MgZn(OH)4 [P-3m1]
functional: r2SCAN+rVV10
electron band mass: 0.42 m0

KIO₂F₂ [No. 29]
functional: r2SCAN+rVV10
theoretical density: 3.88 g/cc
crystal binding energy relative to isolated atoms: 3.22 eV atom⁻¹

AgAuCl₄ [No. 15]
functional: HSE06+D3
calculated direct band gap: 1.95 eV
theoretical density: 5.14 g/cc
E_hull (compound itself excluded from the hull): -45 meV/atom

Au₂P₃ [No. 12]
functional: r2SCAN+rVV10
magnetic moment per atom: 0.00 Bohr magnetons per atom